| compound | case | method | remark | result |
|---|---|---|---|---|
| β-gallium sesquioxide | Mo-on-Ga substitution (Mo_{Ga}), 4-coordinate Ga site, mean Ga–O bond length 1.84 Å, spin-only moments 0 μB (charge +3) and 1 μB (charge +2), charge +2 in a higher-lying local minimum | HISS | the host also self-traps holes; such values missed their lab check | vertical emission energy if radiative (hole capture at charge +2) 0.76 eV; vertical photoionization energy (hole release from charge +3) 3.48 eV |
| rutile titanium(IV) oxide | Au-on-Ti substitution (Au_{Ti}), spin moment 1 μB at q = 0, 0 μB at q = -1, metastable structure at q = 0 and -1 | r²SCAN | one charge is never the lowest (negative U); depends on the cell's size; the host also self-traps holes; a lower state was found; such energies were too low in their lab check | vertical emission energy if radiative (hole capture at charge -1) 0.38 eV; vertical photoionization energy (hole release from charge 0) 1.75 eV |